DFT results

Tb2Al (Pnma, no. 62) by r2SCAN -> elastic constant C44 37.0 GPa, elastic constant C55 22.8 GPa, elastic constant C66 40.3 GPa
Ti (Cmcm, no. 63) by r2SCAN -> elastic constant C44 49.2 GPa, elastic constant C55 58.7 GPa, elastic constant C66 41.2 GPa